crystal & symmetry & functional & formation energy [eV/atom] \\
\hline
cubic Hf$_{6}$Fe$_{15}$Ga$_{8}$ & No. 225 & DFT-r2SCAN & -0.23 \\
monoclinic Y$_{3}$BiOF$_{10}$ & No. 6 & DFT-r2SCAN & -3.86 \\